DFT results

Q: What does r²SCAN and HSE06 give for CrGeON in Pmc21?
A: The highest LO frequency of the IR-active modes is 918 cm^-1.

Task: estimate the r²SCAN result for WHf2CaO8 in Cmmm.
Answer: highest LO frequency of the IR-active modes 811 cm^-1

Q: What does r²SCAN and r²SCAN+rVV10 give for BaSr2Te3 in Immm?
A: The highest LO frequency of the IR-active modes is 160 cm^-1.

Q: What does r²SCAN give for trigonal LaF3?
A: The highest LO frequency of the IR-active modes is 452 cm^-1.

Q: What does r²SCAN give for KVO2(SO4) in P212121?
A: The highest LO frequency of the IR-active modes is 1296 cm^-1.

Task: estimate the r²SCAN result for GaNbO4 in P2/c.
Answer: highest LO frequency of the IR-active modes 834 cm^-1

Task: estimate the r²SCAN+U and HSE06 result for V4MgO8 in Pm.
Answer: highest LO frequency of the IR-active modes 797 cm^-1

Q: What does r²SCAN give for TaLaO4 in Cmc21?
A: The highest LO frequency of the IR-active modes is 851 cm^-1.

Q: What does r²SCAN and r²SCAN+rVV10 give for PbAlO2H2F3 in P-1?
A: The highest LO frequency of the IR-active modes is 3565 cm^-1.

Q: What does r²SCAN+U+rVV10 and HSE06 give for CrOCl in Pmmn?
A: The highest LO frequency of the IR-active modes is 699 cm^-1.

Q: What does r²SCAN+U and HSE06 give for WNbBa2O6 in Fm-3m?
A: The highest LO frequency of the IR-active modes is 640 cm^-1.

Task: estimate the r²SCAN and r²SCAN+rVV10 result for AlY3Se6 in Cmc21.
Answer: highest LO frequency of the IR-active modes 397 cm^-1

Task: estimate the r²SCAN result for Cs2PbN2O6Cl2 in I41/amd.
Answer: highest LO frequency of the IR-active modes 1499 cm^-1

Task: estimate the r²SCAN+U and HSE06 result for CrY3O6 in R-3.
Answer: highest LO frequency of the IR-active modes 667 cm^-1

Q: What does r²SCAN+U and HSE06 give for CaMnSnO4 in Imma?
A: The highest LO frequency of the IR-active modes is 676 cm^-1.

Q: What does r²SCAN+U and HSE06 give for Gd3FeO6 in Cmc21?
A: The highest LO frequency of the IR-active modes is 671 cm^-1.